{"formula": "TiCuAl", "sg": "P-62m", "xc": "r²SCAN", "volume-normalised absorption cross-section of a small spherical particle in water over 400–700 nm [μm²/μm³]": 16, "volume-normalised absorption cross-section of a small spherical particle in water over 700–1350 nm [μm²/μm³]": 3.9}
{"formula": "Sc3ZrZn4", "sg": "P4/mmm", "xc": "r²SCAN", "volume-normalised absorption cross-section of a small spherical particle in water over 400–700 nm [μm²/μm³]": 16, "volume-normalised absorption cross-section of a small spherical particle in water over 700–1350 nm [μm²/μm³]": 5.5}
{"formula": "Mn2RhN", "sg": "R3m", "xc": "r²SCAN", "volume-normalised absorption cross-section of a small spherical particle in water over 400–700 nm [μm²/μm³]": 16, "volume-normalised absorption cross-section of a small spherical particle in water over 700–1350 nm [μm²/μm³]": 4.5}
{"formula": "Y3Ir3In2Sn", "sg": "Amm2", "xc": "r²SCAN", "volume-normalised absorption cross-section of a small spherical particle in water over 400–700 nm [μm²/μm³]": 15, "volume-normalised absorption cross-section of a small spherical particle in water over 700–1350 nm [μm²/μm³]": 6.3}
{"formula": "Y3PdSn3Ge2", "sg": "P-62m", "xc": "r²SCAN", "volume-normalised absorption cross-section of a small spherical particle in water over 400–700 nm [μm²/μm³]": 14, "volume-normalised absorption cross-section of a small spherical particle in water over 700–1350 nm [μm²/μm³]": 6.0}
{"formula": "YRuRhSn", "sg": "F-43m", "xc": "r²SCAN", "volume-normalised absorption cross-section of a small spherical particle in water over 400–700 nm [μm²/μm³]": 12, "volume-normalised absorption cross-section of a small spherical particle in water over 700–1350 nm [μm²/μm³]": 4.8}
{"formula": "Y2InGa9", "sg": "P4/mmm", "xc": "r²SCAN", "volume-normalised absorption cross-section of a small spherical particle in water over 400–700 nm [μm²/μm³]": 7.1, "volume-normalised absorption cross-section of a small spherical particle in water over 700–1350 nm [μm²/μm³]": 1.7}
{"formula": "HfZrMoNi", "sg": "F-43m", "xc": "r²SCAN", "volume-normalised absorption cross-section of a small spherical particle in water over 400–700 nm [μm²/μm³]": 14, "volume-normalised absorption cross-section of a small spherical particle in water over 700–1350 nm [μm²/μm³]": 3.3}
{"formula": "La4PdGa12", "sg": "Im-3m", "xc": "r²SCAN", "volume-normalised absorption cross-section of a small spherical particle in water over 400–700 nm [μm²/μm³]": 13, "volume-normalised absorption cross-section of a small spherical particle in water over 700–1350 nm [μm²/μm³]": 3.5}
{"formula": "Zr2Pd2Cu2InAl", "sg": "P-4m2", "xc": "r²SCAN", "volume-normalised absorption cross-section of a small spherical particle in water over 400–700 nm [μm²/μm³]": 15, "volume-normalised absorption cross-section of a small spherical particle in water over 700–1350 nm [μm²/μm³]": 5.6}
{"formula": "YNiCu2Zn", "sg": "Imm2", "xc": "r²SCAN", "volume-normalised absorption cross-section of a small spherical particle in water over 400–700 nm [μm²/μm³]": 20, "volume-normalised absorption cross-section of a small spherical particle in water over 700–1350 nm [μm²/μm³]": 4.5}
{"formula": "Ba3Pd4As4", "sg": "Pmmm", "xc": "r²SCAN", "volume-normalised absorption cross-section of a small spherical particle in water over 400–700 nm [μm²/μm³]": 17, "volume-normalised absorption cross-section of a small spherical particle in water over 700–1350 nm [μm²/μm³]": 9.6}
{"formula": "Y6Pd2Ga", "sg": "Immm", "xc": "r²SCAN", "volume-normalised absorption cross-section of a small spherical particle in water over 400–700 nm [μm²/μm³]": 22, "volume-normalised absorption cross-section of a small spherical particle in water over 700–1350 nm [μm²/μm³]": 5.4}
{"formula": "SrPd4As2", "sg": "Cmmm", "xc": "r²SCAN", "volume-normalised absorption cross-section of a small spherical particle in water over 400–700 nm [μm²/μm³]": 21, "volume-normalised absorption cross-section of a small spherical particle in water over 700–1350 nm [μm²/μm³]": 7.5}
{"formula": "Sc2AsSe", "sg": "Pmmn", "xc": "r²SCAN", "volume-normalised absorption cross-section of a small spherical particle in water over 400–700 nm [μm²/μm³]": 11, "volume-normalised absorption cross-section of a small spherical particle in water over 700–1350 nm [μm²/μm³]": 18}
{"formula": "La6RhPd5", "sg": "Immm", "xc": "r²SCAN", "volume-normalised absorption cross-section of a small spherical particle in water over 400–700 nm [μm²/μm³]": 18, "volume-normalised absorption cross-section of a small spherical particle in water over 700–1350 nm [μm²/μm³]": 8.3}
{"formula": "NiRh2Zn", "sg": "P4/mmm", "xc": "r²SCAN", "volume-normalised absorption cross-section of a small spherical particle in water over 400–700 nm [μm²/μm³]": 14, "volume-normalised absorption cross-section of a small spherical particle in water over 700–1350 nm [μm²/μm³]": 3.1}
{"formula": "MgAu4Zn2", "sg": "I4/mmm", "xc": "r²SCAN", "volume-normalised absorption cross-section of a small spherical particle in water over 400–700 nm [μm²/μm³]": 17, "volume-normalised absorption cross-section of a small spherical particle in water over 700–1350 nm [μm²/μm³]": 2.9}
{"formula": "Sc3NbRh4", "sg": "P4/mmm", "xc": "r²SCAN", "volume-normalised absorption cross-section of a small spherical particle in water over 400–700 nm [μm²/μm³]": 18, "volume-normalised absorption cross-section of a small spherical particle in water over 700–1350 nm [μm²/μm³]": 5.0}
{"formula": "Y3AuIn3Ge2", "sg": "P-62m", "xc": "r²SCAN", "volume-normalised absorption cross-section of a small spherical particle in water over 400–700 nm [μm²/μm³]": 11, "volume-normalised absorption cross-section of a small spherical particle in water over 700–1350 nm [μm²/μm³]": 5.0}
{"formula": "Sc8P4S3", "sg": "C2/m", "xc": "r²SCAN", "volume-normalised absorption cross-section of a small spherical particle in water over 400–700 nm [μm²/μm³]": 16, "volume-normalised absorption cross-section of a small spherical particle in water over 700–1350 nm [μm²/μm³]": 14}
{"formula": "VAuGa", "sg": "P4/nmm", "xc": "r²SCAN", "volume-normalised absorption cross-section of a small spherical particle in water over 400–700 nm [μm²/μm³]": 9.5, "volume-normalised absorption cross-section of a small spherical particle in water over 700–1350 nm [μm²/μm³]": 3.6}
{"formula": "Zr3RuIr2", "sg": "Cmmm", "xc": "r²SCAN", "volume-normalised absorption cross-section of a small spherical particle in water over 400–700 nm [μm²/μm³]": 12, "volume-normalised absorption cross-section of a small spherical particle in water over 700–1350 nm [μm²/μm³]": 6.0}
{"formula": "BaLaZn4", "sg": "Imm2", "xc": "r²SCAN", "volume-normalised absorption cross-section of a small spherical particle in water over 400–700 nm [μm²/μm³]": 25, "volume-normalised absorption cross-section of a small spherical particle in water over 700–1350 nm [μm²/μm³]": 5.1}
{"formula": "NbV6Mo5", "sg": "Cmmm", "xc": "r²SCAN", "volume-normalised absorption cross-section of a small spherical particle in water over 400–700 nm [μm²/μm³]": 10, "volume-normalised absorption cross-section of a small spherical particle in water over 700–1350 nm [μm²/μm³]": 4.2}
{"formula": "FePdSi", "sg": "P4/nmm", "xc": "r²SCAN", "volume-normalised absorption cross-section of a small spherical particle in water over 400–700 nm [μm²/μm³]": 16, "volume-normalised absorption cross-section of a small spherical particle in water over 700–1350 nm [μm²/μm³]": 5.2}
{"formula": "Rh5SnAs", "sg": "P4/mmm", "xc": "r²SCAN", "volume-normalised absorption cross-section of a small spherical particle in water over 400–700 nm [μm²/μm³]": 13, "volume-normalised absorption cross-section of a small spherical particle in water over 700–1350 nm [μm²/μm³]": 4.7}
{"formula": "LaRhPdGe2", "sg": "P4/nmm", "xc": "r²SCAN", "volume-normalised absorption cross-section of a small spherical particle in water over 400–700 nm [μm²/μm³]": 25, "volume-normalised absorption cross-section of a small spherical particle in water over 700–1350 nm [μm²/μm³]": 6.1}
{"formula": "Ca2NiO3Br", "sg": "P4/nmm", "xc": "r²SCAN+U+rVV10", "volume-normalised absorption cross-section of a small spherical particle in water over 400–700 nm [μm²/μm³]": 6.9, "volume-normalised absorption cross-section of a small spherical particle in water over 700–1350 nm [μm²/μm³]": 12}
{"formula": "Mg2NiZn2", "sg": "C2/c", "xc": "r²SCAN", "volume-normalised absorption cross-section of a small spherical particle in water over 400–700 nm [μm²/μm³]": 12, "volume-normalised absorption cross-section of a small spherical particle in water over 700–1350 nm [μm²/μm³]": 3.7}
{"formula": "Hf2CuSi2", "sg": "C2/m", "xc": "r²SCAN", "volume-normalised absorption cross-section of a small spherical particle in water over 400–700 nm [μm²/μm³]": 13, "volume-normalised absorption cross-section of a small spherical particle in water over 700–1350 nm [μm²/μm³]": 4.9}
{"formula": "Y8ZnTe4S3", "sg": "R-3m", "xc": "r²SCAN+rVV10", "volume-normalised absorption cross-section of a small spherical particle in water over 400–700 nm [μm²/μm³]": 24, "volume-normalised absorption cross-section of a small spherical particle in water over 700–1350 nm [μm²/μm³]": 11}